DFT results

According to hybrid DFT (HSE06), MnO5P in C2/c has a calculated E_gap of 2.21 eV.
At the hybrid DFT (HSE06) level, LaHP2O7·3H2O in Aea2 shows a calculated E_gap of 7.15 eV.
According to hybrid DFT (HSE06), CdPo4SnTl2 in I-42m has a calculated E_gap of 0.30 eV.
At the hybrid DFT (HSE06) level, germanium monosulfide in P42/mnm shows a calculated E_gap of 0.44 eV. In the lab, GeS (Pnma) shows a band gap of 1.65 eV.
At the hybrid DFT (HSE06) level, Na2FeOsO6 in C2/m shows a calculated E_gap of 0.00 eV.
At the hybrid DFT (HSE06) level, NiNp3O12Tl2 in C2/m shows a calculated E_gap of 2.50 eV.
At the hybrid DFT (HSE06) level, K2O6Rh2Sn in C2/m shows a calculated E_gap of 3.72 eV.
At the DFT (r2SCAN) level, Fe6Ge2Si in P-62m shows a calculated E_gap of 0.00 eV.
At the hybrid DFT (HSE06) level, La4SbTeS2 in Imma shows a calculated E_gap of 0.00 eV.
According to hybrid DFT (HSE06), Fe3Si2Sr in P63/mmc has a calculated E_gap of 0.00 eV.
According to hybrid DFT (HSE06), RbCuAmS3 in Cmcm has a calculated E_gap of 0.00 eV.
According to hybrid DFT (HSE06), cyclopentadienylzirconium tribromide in P-1 has a calculated E_gap of 3.35 eV.
According to r2SCAN+U, AcCsO7W2 in P4/mmm has a calculated E_gap of 1.84 eV.
According to DFT (r2SCAN), Mg2PtZn6 in P-3m1 has a calculated E_gap of 0.00 eV.
At the hybrid DFT (HSE06) level, CH2CoO3 in R-3 shows a calculated E_gap of 4.39 eV.
According to hybrid DFT (HSE06), F5ITl2 in P-1 has a calculated E_gap of 3.34 eV.
At the hybrid DFT (HSE06) level, La3RhSi2 in Pnma shows a calculated E_gap of 0.00 eV.
At the hybrid DFT (HSE06) level, F2GdSe2Y in P4mm shows a calculated E_gap of 1.83 eV.
According to DFT (r2SCAN), Zr3Ti3CoSe2 in P-62m has a calculated E_gap of 0.00 eV.
According to hybrid DFT (HSE06), ClKO2S in P21 has a calculated E_gap of 4.42 eV.
According to GW (G₀W₀@r2SCAN), La2CoMnO6 in R-3 has a calculated E_gap of 1.73 eV.
At the hybrid DFT (HSE06) level, AlSe2Tl in I4/mcm shows a calculated E_gap of 0.98 eV.
At the hybrid DFT (HSE06) level, Pu(IO3)4 in P42/n shows a calculated E_gap of 3.26 eV.
At the DFT (r2SCAN) level, AgAsMoO6 in P212121 shows a calculated E_gap of 2.16 eV.